Calculated properties

## Sn2TiS2Se4 (P3m1, no. 156)
PET-OMAD-S+D3(BJ) (machine-learned potential) results
lowest zone-center optical phonon frequency (negative if imaginary): 28.68 cm-1